DFT results

At the r2SCAN level, SrMg2Cu4 in I4/mcm (remark: metallic, and in good metals electrons carry most of the heat) shows a bulk over shear modulus of 2.87, a longitudinal sound speed of 3.96 km/s, a transverse sound speed of 1.93 km/s, a mean sound speed of 2.17 km/s, a Debye temperature of 244 K and a minimum lattice thermal conductivity of 0.62 W/(m K).
At the r2SCAN level, CoSnSb in F-43m (remark: metallic, and in good metals electrons carry most of the heat) shows a bulk over shear modulus of 3.88, a longitudinal sound speed of 4.10 km/s, a transverse sound speed of 1.79 km/s, a mean sound speed of 2.02 km/s, a Debye temperature of 223 K and a minimum lattice thermal conductivity of 0.59 W/(m K).
According to r²SCAN+U, LaCoB5O10 in P21/c has a bulk over shear modulus of 2.06, a longitudinal sound speed of 7.83 km/s, a transverse sound speed of 4.25 km/s, a mean sound speed of 4.74 km/s, a Debye temperature of 670 K and a minimum lattice thermal conductivity of 2.0 W/(m K).
At the r²SCAN+rVV10 level, C14H14N2NiO5S2 in P-1 shows a bulk over shear modulus of 2.32, a longitudinal sound speed of 3.62 km/s, a transverse sound speed of 1.90 km/s, a mean sound speed of 2.12 km/s, a Debye temperature of 293 K and a minimum lattice thermal conductivity of 0.89 W/(m K).
At the r2SCAN level, WIrP in Pnma (remark: metallic, and in good metals electrons carry most of the heat) shows a bulk over shear modulus of 2.11, a longitudinal sound speed of 5.28 km/s, a transverse sound speed of 2.84 km/s, a mean sound speed of 3.17 km/s, a Debye temperature of 393 K and a minimum lattice thermal conductivity of 1.1 W/(m K).
At the r2SCAN level, Ta2V3B6 in Cmmm (remark: metallic, and in good metals electrons carry most of the heat) shows a bulk over shear modulus of 1.26, a longitudinal sound speed of 8.08 km/s, a transverse sound speed of 5.01 km/s, a mean sound speed of 5.53 km/s, a Debye temperature of 776 K and a minimum lattice thermal conductivity of 2.2 W/(m K).
At the r2SCAN level, AuZn5 in P-62m (remark: metallic, and in good metals electrons carry most of the heat) shows a bulk over shear modulus of 2.02, a longitudinal sound speed of 4.30 km/s, a transverse sound speed of 2.35 km/s, a mean sound speed of 2.62 km/s, a Debye temperature of 320 K and a minimum lattice thermal conductivity of 0.84 W/(m K).
At the r2SCAN level, Ca2Ir2ZnSn3 in Cm (remark: metallic, and in good metals electrons carry most of the heat) shows a bulk over shear modulus of 2.00, a longitudinal sound speed of 3.85 km/s, a transverse sound speed of 2.11 km/s, a mean sound speed of 2.35 km/s, a Debye temperature of 252 K and a minimum lattice thermal conductivity of 0.58 W/(m K).
At the r2SCAN level, CrCo4Al5 in P4/mmm (remark: metallic, and in good metals electrons carry most of the heat) shows a bulk over shear modulus of 1.35, a longitudinal sound speed of 7.15 km/s, a transverse sound speed of 4.36 km/s, a mean sound speed of 4.82 km/s, a Debye temperature of 626 K and a minimum lattice thermal conductivity of 1.7 W/(m K).
At the r2SCAN level, Co4Ni7Pt in P-1 (remark: metallic, and in good metals electrons carry most of the heat) shows a bulk over shear modulus of 2.12, a longitudinal sound speed of 5.87 km/s, a transverse sound speed of 3.16 km/s, a mean sound speed of 3.52 km/s, a Debye temperature of 471 K and a minimum lattice thermal conductivity of 1.4 W/(m K).
According to r2SCAN, Zr2VB6 in P6/mmm (remark: metallic, and in good metals electrons carry most of the heat) has a bulk over shear modulus of 1.07, a longitudinal sound speed of 9.76 km/s, a transverse sound speed of 6.30 km/s, a mean sound speed of 6.92 km/s, a Debye temperature of 969 K and a minimum lattice thermal conductivity of 2.8 W/(m K).
At the r2SCAN level, Ag2HfAs2O6 in C2/m shows a bulk over shear modulus of 2.03, a longitudinal sound speed of 3.82 km/s, a transverse sound speed of 2.09 km/s, a mean sound speed of 2.33 km/s, a Debye temperature of 270 K and a minimum lattice thermal conductivity of 0.68 W/(m K).
According to r²SCAN+rVV10, C7H8N2O2 in P-1 has a bulk over shear modulus of 2.17, a longitudinal sound speed of 3.67 km/s, a transverse sound speed of 1.96 km/s, a mean sound speed of 2.19 km/s, a Debye temperature of 312 K and a minimum lattice thermal conductivity of 0.97 W/(m K).
According to r²SCAN+U, SrNi2(AsO4)2 in R-3 has a bulk over shear modulus of 1.61, a longitudinal sound speed of 5.13 km/s, a transverse sound speed of 2.99 km/s, a mean sound speed of 3.32 km/s, a Debye temperature of 430 K and a minimum lattice thermal conductivity of 1.2 W/(m K).
At the r²SCAN+rVV10 level, RhPS4 in P-1 shows a bulk over shear modulus of 1.79, a longitudinal sound speed of 3.37 km/s, a transverse sound speed of 1.91 km/s, a mean sound speed of 2.12 km/s, a Debye temperature of 227 K and a minimum lattice thermal conductivity of 0.52 W/(m K).
According to r2SCAN, Mg3Zn2Al in Fd-3m (remark: metallic, and in good metals electrons carry most of the heat) has a bulk over shear modulus of 1.70, a longitudinal sound speed of 5.54 km/s, a transverse sound speed of 3.18 km/s, a mean sound speed of 3.53 km/s, a Debye temperature of 400 K and a minimum lattice thermal conductivity of 0.96 W/(m K).
At the r2SCAN level, Ni3TiSe2S2 in Cmm2 shows a bulk over shear modulus of 1.68, a longitudinal sound speed of 3.80 km/s, a transverse sound speed of 2.19 km/s, a mean sound speed of 2.43 km/s, a Debye temperature of 268 K and a minimum lattice thermal conductivity of 0.63 W/(m K).
According to r2SCAN, SrRh2P4 in I4/mmm (remark: metallic, and in good metals electrons carry most of the heat) has a bulk over shear modulus of 2.28, a longitudinal sound speed of 6.06 km/s, a transverse sound speed of 3.19 km/s, a mean sound speed of 3.57 km/s, a Debye temperature of 402 K and a minimum lattice thermal conductivity of 0.99 W/(m K).
At the r2SCAN level, Sc6NiIn2 in P-62m (remark: metallic, and in good metals electrons carry most of the heat) shows a bulk over shear modulus of 1.86, a longitudinal sound speed of 5.19 km/s, a transverse sound speed of 2.90 km/s, a mean sound speed of 3.23 km/s, a Debye temperature of 342 K and a minimum lattice thermal conductivity of 0.77 W/(m K).
At the r2SCAN level, Hf2Pd9Ag in P4/mmm (remark: metallic, and in good metals electrons carry most of the heat) shows a bulk over shear modulus of 2.62, a longitudinal sound speed of 4.59 km/s, a transverse sound speed of 2.31 km/s, a mean sound speed of 2.59 km/s, a Debye temperature of 308 K and a minimum lattice thermal conductivity of 0.82 W/(m K).
According to r2SCAN, Ba3In2MoO9 in P-3m1 has a bulk over shear modulus of 1.87, a longitudinal sound speed of 5.97 km/s, a transverse sound speed of 3.34 km/s, a mean sound speed of 3.71 km/s, a Debye temperature of 454 K and a minimum lattice thermal conductivity of 1.2 W/(m K).
According to r2SCAN, Sc6Ni5Ga in Cmmm (remark: metallic, and in good metals electrons carry most of the heat) has a bulk over shear modulus of 2.51, a longitudinal sound speed of 5.59 km/s, a transverse sound speed of 2.86 km/s, a mean sound speed of 3.20 km/s, a Debye temperature of 377 K and a minimum lattice thermal conductivity of 0.99 W/(m K).
At the r²SCAN+rVV10 level, HfZrSeS5 in Pm shows a bulk over shear modulus of 1.78, a longitudinal sound speed of 3.85 km/s, a transverse sound speed of 2.18 km/s, a mean sound speed of 2.43 km/s, a Debye temperature of 261 K and a minimum lattice thermal conductivity of 0.60 W/(m K).
At the r2SCAN level, MgTiCoIr in F-43m (remark: metallic, and in good metals electrons carry most of the heat) shows a bulk over shear modulus of 2.05, a longitudinal sound speed of 5.23 km/s, a transverse sound speed of 2.84 km/s, a mean sound speed of 3.17 km/s, a Debye temperature of 392 K and a minimum lattice thermal conductivity of 1.0 W/(m K).